Compound  System  Functional  Remark  Result
clean Ru(0001)  band of the rock of CH3 bonded to C (mixed with the skeletal bend at C bonded to two C and O; the higher in wavenumber of 2 such; 8 modes per cell) at the reacting site after the step Cu(acac)2 → Cu(acac)* + acac*, slab model with a cell area of 1.0 nm²  r2SCAN+rVV10  not checked against measurements; the product may have lower forms  infrared intensity (per cell, field normal to the surface) 17 km/mol
low-cristobalite SiO₂(101) (single-silanol coverage: 4.9 nm⁻²)  band of the Si-O stretch of O bonded to Hf and Si (mixed with the Hf-O stretch of O bonded to Hf and Si; one mode per cell) at the reacting site before the step Hf-O-H* + TiCl4 → Hf-O-TiCl3* + HCl (earlier: HfCl4 binds at O-H and loses Cl as HCl, then H2O replaces the grafted group's Cl with OH, releasing HCl (three times)), slab model with a cell area of 1.6 nm²  r2SCAN+rVV10  not checked against measurements  infrared intensity (per cell, field normal to the surface) 470 km/mol
amorphous InGaZnO₄ with a surface OH density of 6.9 nm⁻²  band of the O-H stretch of hydrogen-bonded OH bonded to Ga and In (the lower in wavenumber of 2 such; one mode per cell) at the reacting site before the step O-SiH2(NEt2)* + H2O → O-SiH2(OH)* + HNEt2 (earlier: SiH2(NEt2)2 binds at O-H and loses NEt2 as HNEt2), slab model with a cell area of 1.2 nm²  DFT-PBEsol  not checked against measurements; one small patch, and a learned potential made the glass  infrared intensity (per cell, field normal to the surface) 280 km/mol
AlN(10-10), with one OH on each top Al and one H on each top N  band of the O-H stretch of weakly hydrogen-bonded OH bonded to Al (one mode per cell) at the reacting site after the step O-H* + HfCl4 → O-HfCl3* + HCl, 0.9 nm² cell  HSE06-D3(BJ)  not checked against measurements; this method's intensities are noisy here, and weak ones by twofold or more; the product may have lower forms  infrared intensity (per cell, field normal to the surface) 8.5 km/mol
clean Si0.75Ge0.25(001)-2×1  band of the Ge-H stretch of GeH3 bonded to Si (one mode per cell) at the reacting site after the step GeH4(g) → GeH3* + H* (at the two atoms of one dimer (bare Si and bare Si)), 2.4 nm² cell  r2SCAN+rVV10  not checked against measurements; the product may have lower forms  infrared intensity (per cell, field normal to the surface) 34 km/mol
otherwise H-covered Si(110)  band of the bend of SiH bonded to Ge (mixed with the bend of H bonded to two Si; one mode per cell) at the reacting site after the step SiH2Cl* → SiH* + HCl(g) (at two bonded surface atoms (Ge-SiH2Cl and Ge-H)), 1.3 nm² cell  DFT-PBEsol  not checked against measurements; the product may have lower forms  infrared intensity (per cell, field normal to the surface) 1.8 km/mol
bare Rh(111)  band of the symmetric Rh-Al stretch of Al bonded to two C and three Rh (mixed with the motion of the slab's own bonds; one mode per cell) at the reacting site before the step Cl* + AlMe2* → AlMe2Cl (earlier: AlMe2Cl monomer dissociates at its bond to Cl), 1.0 nm² cell  r2SCAN+rVV10  not checked against measurements  infrared intensity (per cell, field normal to the surface) 3.2 km/mol
clean Cu(111)  band of the Ru-O stretch of O bonded to Ru (one mode per cell) at the reacting site after the step RuO4 → RuO3* + O*, slab model with a cell area of 0.9 nm²  rev-vdW-DF2  not checked against measurements; the product may have lower forms  infrared intensity (per cell, field normal to the surface) 94 km/mol
β-phase Si₃N₄ (0001) surface with areal densities of 6.0 NH₂/nm² and 6.0 NH/nm²  band of the antisymmetric Si-N stretch of NH2 bonded to two Si (one mode per cell) at the reacting site before the step N-MoF5* + NH3 → N-MoF4(NH2)* + HF (earlier: MoF6 binds at N-H and loses F as HF; one surface proton had also moved), slab model with a cell area of 1.5 nm²  rev-vdW-DF2  not checked against measurements; less sure, as it couples to atoms that were held  infrared intensity (per cell, field normal to the surface) 2.9 km/mol
pristine α-Al₂O₃(0001)  band of the umbrella of CH3 bonded to N (3 modes per cell) at the reacting site after the step SiMe2(NMe2)2 → SiMe2(NMe2)* + NMe2*, slab model with a cell area of 1.4 nm²  DFT-PBEsol  not checked against measurements; other bonds also changed, which the equation doesn't show; the product may have lower forms  infrared intensity (per cell, field normal to the surface) 0.8 km/mol
zinc-blende ZnS(110), with one H2S for each top Zn, a third of them split into SH and H  band of the wag of SH2 bonded to Zn (mixed with the rock of SH2 bonded to Zn; the higher in wavenumber of 2 such; one mode per cell) at the reacting site after the step S-H* + HfCl4 → S-HfCl3* + HCl, 1.2 nm² cell  DFT-PBEsol  not checked against measurements; the product may have lower forms; rough, from few k-points  infrared intensity (per cell, summed over both in-plane directions) 3.4 km/mol
hydroxylated monoclinic HfO₂(001) slab carrying 7.6 bridging OH groups per square nanometer  band of the antisymmetric Hf-O stretch of OH bonded to two Hf (mixed with the bend of OH bonded to two Hf; one mode per cell) at the reacting site after the step O-H* + (O)2HfCl2* → (O)3HfCl* + HCl (earlier: HfCl4 binds at O-H and loses Cl as HCl, then the grafted group loses Cl as HCl to another O-H; one surface proton had also moved), slab model with a cell area of 1.1 nm²  DFT-PBEsol  not checked against measurements; the product may have lower forms; less sure, as it couples to atoms that were held  infrared intensity (per cell, field normal to the surface) 4.1 km/mol
clean Ta(110)  band of the C-C stretch of CH bonded to two C and Ru (the lower in wavenumber of 2 such; one mode per cell) at the reacting site after the step RuCp2 → Ru(C5H5)* + C5H5*, slab model with a cell area of 1.2 nm²  rev-vdW-DF2  not checked against measurements; the product may have lower forms  infrared intensity (per cell, field normal to the surface) 1.0 km/mol
bare Ge(100), with buckled dimers (p(2×2))  band of the skeletal bend at Ge bonded to three Ge and N (one mode per cell) at the reacting site after the step Hf(NEtMe)4 → Hf(NEtMe)3* + NEtMe*, 1.3 nm² cell  DFT-PBEsol  not checked against measurements; another conformer than in r2SCAN+rVV10; the product may have lower forms  infrared intensity (per cell, field normal to the surface) 0.1 km/mol
clean Co(0001)  band of the antisymmetric Mo-Cl stretch of Cl bonded to Co and Mo (one mode per cell) at the reacting site after the step MoCl5 → MoCl4* + Cl*, slab model with a cell area of 0.8 nm²  DFT-PBEsol  not checked against measurements; the product may have lower forms  infrared intensity (per cell, field normal to the surface) 0.4 km/mol